Calculated properties

Q: What does rev-vdW-DF2 give for the reaction Al(N(CH3)2)(Cp)* → Al(Cp)* + N(CH3)2* on Al-terminated RuAl(100)?
A: The transition-state Al–N bond length for the bond being broken is 4.40 Å, the transition-state imaginary-mode wavenumber with immobile slab atoms, sign dropped is 50 cm-1, the net Bader charge of the adsorbate at the transition state is -0.97 e and the ZPE correction to the forward barrier is -0.08 eV.